- (010) TiTaMo2 surface in Imm2, t_film = 8.9 Å: EAM (force field) surface energy 1.95 J/m2
- Mg3ZnO4 in R-3m, (11-20) surface, 6.0 Å film: PBE (remark: doubtful: it includes the strain energy of another functional's geometry) surface energy 2.07 J/m2